DFT results

crystal, symmetry, case, theory, remark, result
aluminum nitride (AlN), #186, "aluminum recoil atom, wurtzite lattice, 4 N nearest neighbours, simulation cell of 192 atoms at 0 K, initial velocity at roughly 3° to [11-20] and 33° to the direction towards a bonded neighbour, along a line passing 0.2 Å from the Al atom 3.1 Å in front", r2SCAN molecular dynamics, not checked against measurements, stored energy of the relaxed damage for a recoil energy of 61.6 eV 9.56 eV
diamond cubic silicon, -, "Mn substitutional, defect charge 0, electron spin 3/2, point symmetry close to C_3v", HSE06, may be spin-contaminated, total manganese spin population 4.17 electrons; total silicon spin population -1.17 electrons
Te⁺ production in the gas phase through e⁻ + TeBr → Te⁺ + Br + 2e⁻, -, -, B2GP-PLYP-D3(BJ)//ωB97X-D3(BJ), not checked against measurements, reaction threshold energy from thermochemistry at 0 K 11.07 eV
Al on In's site near the interface of amorphous HfO2 on amorphous In3GaZn2O8, -, 3.3 Å into the amorphous In3GaZn2O8 from interface 1, r²SCAN, one site in one model; shallow levels aren't counted, stable charge state across the a-In3GaZn2O8 band gap 0.00 e
one N atom replacing one O atom in a-Ga2O3, -, "in place of an O atom that had three Ga neighbors at 1.86, 1.90 and 1.92 Å, Fermi level at the bottom of the conduction band, with 1/2 N2 and 1/2 O2 as references", HSE06, "a learned potential made the glass; not checked against measurements, and a related check on crystals missed; one site in one model", formation energy in charge state +1 6.23 eV; formation energy in charge state -1 3.37 eV
bare tungsten(110), -, "reaction EtI → C2H4* + I* + H* (in which further bonds part too; EtI = iodoethane), supercell area of 1.13 nm²", RPBE//r2SCAN+rVV10, r2SCAN+rVV10 missed its lab check on barriers; a structure isn't fully relaxed, surface reaction barrier starting from the adsorbed state 0.34 eV; apparent activation energy relative to the separated reactants -0.14 eV
gas-phase electron-impact dissociative ionization NbF2Cl2 + e⁻ → Cl⁺ + NbF2Cl + 2e⁻, -, -, CCSD(T)//ωB97X-D3(BJ), not checked against measurements, reaction threshold energy from thermochemistry at 0 K 16.95 eV
hydroxylated α-Al2O3(0001) slab bearing 15.3 bridging OH per square nanometer of surface, -, "band of the Al-O stretch of OH bonded to two Al (mixed with the motion of the slab's own bonds; one mode per cell) at the reacting site after the step O-HfCl3* + H2O → O-HfCl2(OH)* + HCl (earlier: HfCl4 binds at O-H and loses Cl as HCl), simulation cell of 1.4 nm²", r2SCAN+rVV10, "the product may have lower forms; less sure, as it couples to atoms that were held", participation of the named motion in the band 55 %
wurtzite gallium(III) nitride, -, "Li–Ca complex (Li_{Ga}–Ca_{Ga}), charge -2, Cs symmetry, local vibrational mode: the highest of 5 found about its light atoms, mainly a stretch of N-Li, in a phonon gap", HSE06 at r2SCAN's lattice, "its lab check passed, but had no case like this; the defect has a further local mode, which wasn't calculated; further local modes may be missing", harmonic vibrational wavenumber 496 cm⁻¹
Si-N bond breaking in silicon nitride (modeled by the cluster SiF3-NHSiH3) by an aqueous etchant of HF plus HCl, -, "reactants plus 3 explicit H2O, preformed etchant complex conc. 1 M, associative mechanism", LC-ωPBE-D3(BJ)/SMD//B3LYP-D4, this method missed its lab check; the change with temperature is unreliable; ωB97M-V's Si-N barriers are far below those from measured etch rates, log10 of the Eyring rate constant per bond (s⁻¹) at 80 °C and 1 M preassociated etchant 3.1
zinc-blende gallium(III) arsenide, #216, "Mn at the Ga position, charge-state-specific ground-state geometry", HSE06, -, "relaxation volume in charge state -1 with the Fermi level at the valence band maximum 4.8 Å3; charge-state -1 relaxation volume, Fermi level pinned to the conduction band edge -13.9 Å3; dE_f/dε_∥ ((001) biaxial strain, tension positive, charge state -1, E_F = E_VBM) -25 meV/%; slope of defect formation energy vs. tensile strain, uniaxial stress along [110], charge -1, Fermi level at the valence band edge -12 meV/%"
SiO2 in a low-density amorphous state, -, "one HCl molecule, in the ring of 9 Si and 9 O forming one cell's limiting constriction, whose centre lies 2.44 Å from the nearest atom of the undistorted network, shortest contact 1.67 Å for H···O", transition-state theory on r2SCAN+rVV10, "not checked against measurements; the glass is a bond-switching model; the top is approximate, as no saddle converged; uncertain by an order of magnitude or more; a real film may be far more permeable", base-10 logarithm of the gas permeability of that cell in mol/(m·s·Pa) at 200 °C in the dilute limit -14.9; base-10 logarithm of the gas permeability of that cell in mol/(m·s·Pa) at 400 °C in the dilute limit -14.9; base-10 logarithm of the gas permeability of that cell in mol/(m·s·Pa) at 900 °C in the dilute limit -14.8